Calculated properties

Q: What does HSE06 (relaxed in HSE06) give for an O vacancy holding one H in amorphous In2O3 (mean over sites) (remark: a learned potential made the glass; not checked against measurements; in r2SCAN it would probably ionise first at some sites)?
A: The lowest single-hop barrier (charge +1, from H on metal to a hydroxyl) is 1.23 eV.

Q: What does HSE06 give for an O vacancy in amorphous InGaZnO4 (mean over 4 sites with 2 In + 2 Zn around the O site) (remark: a learned potential made the glass; not checked against measurements)?
A: The lowest single-hop barrier (charge +2, the vacancy moves) is 0.79 eV.

Task: estimate the HSE06 (relaxed in HSE06) result for H₂ as a molecular interstitial in an amorphous oxide with cation composition In:Ga = 1:2 (mean over sites beside voids) (remark: a learned potential made the glass; not checked against measurements).
Answer: lowest single-hop barrier (charge 0, from H2 to one H on metal and a hydroxyl) 0.71 eV and lowest single-hop barrier (charge 0, H2 moves to another place) 1.02 eV

Task: estimate the HSE06 result for H interstitial in 10:1:1 (In:Ga:Zn) amorphous In-Ga-Zn oxide (mean over 6 sites with 2 In around the hydroxyl's O) (remark: a learned potential made the glass; not checked against measurements).
Answer: lowest single-hop barrier (charge +1, the proton moves to another O) 0.63 eV

Task: estimate the HISS result for O vacancy in amorphous In–Ga–Zn–O with a cation ratio In:Ga:Zn of 3:1:2 (mean over sites) (remark: a learned potential made the glass; not checked against measurements).
Answer: lowest single-hop barrier (charge +2, the vacancy moves) 0.67 eV

Q: What does HISS give for H interstitial in 1:4:1 (In:Ga:Zn) amorphous In-Ga-Zn oxide (mean over sites) (remark: a learned potential made the glass; not checked against measurements; in r2SCAN it would probably ionise first at some sites)?
A: The lowest single-hop barrier (charge -1, H moves among the metals) is 0.99 eV.

Task: estimate the HISS result for O vacancy in amorphous In–Ga–Zn–O with a cation ratio In:Ga:Zn of 1:3:6 (mean over sites) (remark: a learned potential made the glass; not checked against measurements).
Answer: lowest single-hop barrier (charge +2, the vacancy moves) 0.81 eV

Task: estimate the HSE06 result for interstitial H in amorphous Ga-Zn oxide (Ga:Zn = 1:2) (mean over 3 sites with 2 Zn around the hydroxyl's O) (remark: a learned potential made the glass; not checked against measurements).
Answer: lowest single-hop barrier (charge +1, the proton moves to another O) 0.78 eV